crystal of GaAs grown under hydrogen at 10^0 bar, anion share 0.5 and a temperature of 600 °C, with beryllium doping of 10^18.5 per cm³; r2SCAN (remark: an upper limit); log10 of the compensating charge density in e/cm³ 12
ThCuTlSe₃ (space group Cmcm); HSE06 hybrid DFT; calculated E_g^dir 2.42 eV